crystal, system, functional, remark, segregation energy from a substitutional site in bulk Mo (negative if bound) [eV]
Ru at the Σ13 (431)[-111] symmetric tilt grain boundary in bcc Mo, "substituting for Mo 2.9 Å from the boundary plane, one solute atom per 1.01 nm²", r2SCAN, this method missed its lab check, -0.20